When FeMn4Ge3 in P4/mmm is calculated with PET-OMat-S (machine-learned potential), the elastic constant C11 is 67.09 GPa, the elastic constant C12 is 72.12 GPa, the elastic constant C13 is 62.07 GPa, the elastic constant C33 is 191.2 GPa and the elastic constant C44 is 12.34 GPa. We ran PET-MAD-S 1.6 (machine-learned potential) on tetragonal La2 Sc1 Y1 in I-4m2 and found that its elastic constant C11 is 34.37 GPa, its elastic constant C12 is 36.90 GPa, its elastic constant C13 is 28.26 GPa, its elastic constant C33 is 44.81 GPa and its elastic constant C44 is 20.98 GPa. We ran DFT (PBEsol) on CsCuCl2 in P4/nmm (remark: doubtful: the cell is unstable against strain in DFT) and found that its elastic constant C11 is 35.02 GPa, its elastic constant C12 is 42.34 GPa, its elastic constant C13 is 8.64 GPa, its elastic constant C33 is 41.71 GPa and its elastic constant C44 is 4.87 GPa. When tetragonal K2 O4 Si1 Sr1 in I-42m is calculated with DFT (PBEsol) (remark: doubtful: the cell is unstable against strain in DFT), the elastic constant C11 is 109.7 GPa, the elastic constant C12 is 3.04 GPa, the elastic constant C13 is 22.89 GPa, the elastic constant C33 is 156.8 GPa and the elastic constant C44 is 6.47 GPa. We ran MACE-MPA-0 (machine-learned potential) on rhombohedral C1 Sb1 Ta6 in R-3 and found that its elastic constant C11 is 232.2 GPa, its elastic constant C12 is 159.1 GPa, its elastic constant C13 is 152.1 GPa, its elastic constant C33 is 270.6 GPa and its elastic constant C44 is 15.42 GPa. When tetragonal calcium thioaluminate in P-42m is calculated with DFT (PBEsol), the elastic constant C11 is 55.32 GPa, the elastic constant C12 is 50.95 GPa, the elastic constant C13 is 26.48 GPa, the elastic constant C33 is 70.83 GPa and the elastic constant C44 is -3.99 GPa. When tetragonal Ag1 Ga1 Pt2 in I4/mmm is calculated with PET-OMat-S (machine-learned potential) (remark: doubtful: the cell is unstable against strain in DFT), the elastic constant C11 is 167.3 GPa, the elastic constant C12 is 193.1 GPa, the elastic constant C13 is 145.2 GPa, the elastic constant C33 is 205.2 GPa and the elastic constant C44 is 44.59 GPa. When tetragonal As1 Ca4 P2 Rb1 in P4/mmm is calculated with DFT (PBEsol) (remark: doubtful: the cell is unstable against strain in DFT), the elastic constant C11 is 56.66 GPa, the elastic constant C12 is 12.09 GPa, the elastic constant C13 is 3.34 GPa, the elastic constant C33 is 23.83 GPa and the elastic constant C44 is -5.61 GPa. We ran PET-OMat-S (machine-learned potential) on rhombohedral Ca1 F6 Mn1 in R-3m (remark: doubtful: the cell is unstable against strain in DFT) and found that its elastic constant C11 is 12.56 GPa, its elastic constant C12 is 92.39 GPa, its elastic constant C13 is 50.59 GPa, its elastic constant C33 is 136.4 GPa and its elastic constant C44 is 9.15 GPa. We ran PET-OMAD-S (machine-learned potential) on tetragonal Ge2 Ta1 Zn1 in P4/mmm and found that its elastic constant C11 is 206.7 GPa, its elastic constant C12 is 57.67 GPa, its elastic constant C13 is 112.7 GPa, its elastic constant C33 is 217.1 GPa and its elastic constant C44 is 51.15 GPa. When tetragonal Ag2 Ga1 Sn1 in P4/mmm is calculated with MACE-MPA-0 (machine-learned potential), the elastic constant C11 is 59.88 GPa, the elastic constant C12 is 51.01 GPa, the elastic constant C13 is 48.22 GPa, the elastic constant C33 is 70.90 GPa and the elastic constant C44 is -1.17 GPa. We ran DFT (PBEsol) on trigonal Ag2 H6 Sn1 in P-3m1 (remark: doubtful: the cell is unstable against strain in DFT) and found that its elastic constant C11 is -80.74 GPa, its elastic constant C12 is 110.6 GPa, its elastic constant C13 is 15.21 GPa, its elastic constant C33 is 27.67 GPa and its elastic constant C44 is -6.77 GPa. We ran EAM (force field) on cubic Ag1 Cu1 in Pm-3m and found that its elastic constant C11 is 106.0 GPa, its elastic constant C12 is 117.2 GPa and its elastic constant C44 is 62.44 GPa. When tetragonal O4 Sb1 Y1 in I41/a is calculated with MACE-MPA-0 (machine-learned potential) (remark: doubtful: the cell is unstable against strain in DFT), the elastic constant C11 is 246.6 GPa, the elastic constant C12 is 126.3 GPa, the elastic constant C13 is 76.21 GPa, the elastic constant C33 is 209.8 GPa and the elastic constant C44 is 28.02 GPa. When trigonal Cr2 O6 Pb1 in P-31m is calculated with SevenNet-l3i5 (machine-learned potential) (remark: doubtful: it relaxed to a cell whose proportions differ from the given one's by over 8%), the elastic constant C11 is 79.58 GPa, the elastic constant C12 is 221.0 GPa, the elastic constant C13 is 85.30 GPa, the elastic constant C33 is 161.6 GPa and the elastic constant C44 is -32.40 GPa. When cubic Ba1 Ga1 Ir1 Ti1 in F-43m is calculated with r2SCAN meta-GGA (remark: doubtful: the cell is unstable against strain in DFT), the elastic constant C11 is 135.5 GPa, the elastic constant C12 is 81.30 GPa and the elastic constant C44 is -71.89 GPa. We ran r2SCAN meta-GGA on BaMn2PAs in I4mm (remark: doubtful) and found that its elastic constant C11 is -85.25 GPa, its elastic constant C12 is -155.8 GPa, its elastic constant C13 is -56.42 GPa, its elastic constant C33 is 79.03 GPa and its elastic constant C44 is 45.24 GPa. When tetragonal Au1 Cu3 Pd2 in P4/mmm is calculated with EAM (force field), the elastic constant C11 is 121.8 GPa, the elastic constant C12 is 145.0 GPa, the elastic constant C13 is 130.2 GPa, the elastic constant C33 is 165.2 GPa and the elastic constant C44 is 69.06 GPa. When tetragonal Ir2 Y3 Zn1 in P4/mmm is calculated with DFT (PBEsol) (remark: doubtful: the cell is unstable against strain in DFT), the elastic constant C11 is 117.2 GPa, the elastic constant C12 is 132.7 GPa, the elastic constant C13 is 78.21 GPa, the elastic constant C33 is 143.5 GPa and the elastic constant C44 is 54.73 GPa. We ran DFT (PBEsol) on KIn2Cu3P2 in R-3m (remark: doubtful: the cell is unstable against strain in DFT) and found that its elastic constant C11 is 23.23 GPa, its elastic constant C12 is 46.94 GPa, its elastic constant C13 is 24.32 GPa, its elastic constant C33 is 75.99 GPa and its elastic constant C44 is 10.23 GPa. When Ga3Al3N2Sb4 in P3m1 is calculated with PET-MAD-S 1.6 (machine-learned potential) (remark: doubtful: the cell is unstable against strain in DFT), the elastic constant C11 is -485.1 GPa, the elastic constant C12 is 611.5 GPa, the elastic constant C13 is 41.75 GPa, the elastic constant C33 is 138.2 GPa and the elastic constant C44 is 10.67 GPa. When cubic Ga1 Ir1 Ti1 Zn1 in F-43m is calculated with DFT (PBEsol) (remark: doubtful: the cell is unstable against strain in DFT), the elastic constant C11 is 169.3 GPa, the elastic constant C12 is 193.3 GPa and the elastic constant C44 is 99.36 GPa. When trigonal Cl2 O1 Zn2 in P-3m1 is calculated with SevenNet-0+D3(BJ) (machine-learned potential), the elastic constant C11 is 95.83 GPa, the elastic constant C12 is 95.67 GPa, the elastic constant C13 is 19.51 GPa, the elastic constant C33 is 49.46 GPa and the elastic constant C44 is 12.70 GPa. When tetragonal Na1 S1 Tl1 in P4/nmm is calculated with rev-vdW-DF2 (remark: doubtful: the cell is unstable against strain in DFT), the elastic constant C11 is 44.25 GPa, the elastic constant C12 is 15.52 GPa, the elastic constant C13 is 21.70 GPa, the elastic constant C33 is 50.68 GPa and the elastic constant C44 is -7.17 GPa.